Calculated properties

Calculations on iPrOH adsorbed on bare Ir(111) (coverage 0.98 per nm², intact) with r2SCAN+rVV10 yield a shortest bond from adsorbate O to surface Ir of 2.23 Å, a largest Δd(C-O) on adsorption of 0.037 Å and a largest Δd(O-H) on adsorption of 0.010 Å.